First-principles data

Calculations on Ti(OMe)4 adsorbed on amorphous SiO2 with 4.1 OH per nm² (coverage 0.69 per nm², intact) with r2SCAN+rVV10 (remark: one small patch, and a learned potential made the glass; the surface is metastable, as it has a lower form) yield a shortest interfacial Ti-O bond, adsorbate Ti to substrate O of 2.02 Å, a shortest interfacial O-Si bond, adsorbate O to substrate Si of 1.71 Å, a largest Δr(Ti–O) upon adsorption of 0.315 Å and a largest Δr(C–O) upon adsorption of 0.038 Å.
Calculations on Ti(OMe)4 adsorbed on bare α-Al2O3(0001) (coverage 0.73 per nm², intact) with r2SCAN+rVV10 yield a shortest interfacial Ti-O bond, adsorbate Ti to substrate O of 2.16 Å, a shortest interfacial O-Al bond, adsorbate O to substrate Al of 1.80 Å, a largest Δr(Ti–O) upon adsorption of 0.247 Å and a largest Δr(C–O) upon adsorption of 0.033 Å.